Calculated properties

With r²SCAN+U, we obtain for orthorhombic perovskite SrPuO3 a formation energy of -3.38 eV/atom.
Calculations on LaZn3Si (lanthanum zinc silicide) (space group I4mm) with r2SCAN meta-GGA yield a formation energy of -0.51 eV/atom.
With r2SCAN meta-GGA, we obtain for YAg2InO4 (yttrium silver indium oxide) (space group P-3m1) a formation energy of -1.84 eV/atom.
Calculations on Fr2NiCrS4 (francium nickel chromium sulfide) (space group P-1) with r²SCAN+rVV10 yield a formation energy of -1.01 eV/atom.
With r2SCAN meta-GGA, we obtain for La2AgN (space group Cmcm) a formation energy of -0.88 eV/atom.
With r2SCAN meta-GGA, we obtain for Sr2Ag2Al intermetallic (space group Fdd2) a formation energy of -0.28 eV/atom.
With r²SCAN+U, we obtain for Na3Ag3NiF8 (sodium silver nickel fluoride) (space group R-3m) a formation energy of -2.11 eV/atom.
Calculations on Y2NiRhGa4 intermetallic (space group Amm2) with r2SCAN meta-GGA yield a formation energy of -0.77 eV/atom.
Calculations on CaSeF6 (space group R-3) with r2SCAN meta-GGA yield a formation energy of -2.60 eV/atom.
Calculations on Pd12Zn3As (palladium zinc arsenide) (space group P4/mmm) with r2SCAN meta-GGA yield a formation energy of -0.29 eV/atom.
Calculations on Ag2UV2Se6 (silver uranium vanadium selenide) (space group C2/m) with r2SCAN meta-GGA yield a formation energy of -0.92 eV/atom.
Calculations on La2YCuS5 (lanthanum yttrium copper sulfide) (space group Pnma) with r2SCAN meta-GGA yield a formation energy of -2.14 eV/atom.
With r2SCAN meta-GGA, we obtain for LaMg2In3 (space group P63/mmc) a formation energy of -0.36 eV/atom.
With r2SCAN meta-GGA, we obtain for α-ThSi2-type LaGe2 (space group I41/amd) a formation energy of -0.75 eV/atom.
Calculations on Na6VBr6Cl2 (space group Fm-3m) with r²SCAN+U+rVV10 yield a formation energy of -1.75 eV/atom.
Calculations on Mg2PdGa3 intermetallic (space group P63/mmc) with r2SCAN meta-GGA yield a formation energy of -0.39 eV/atom.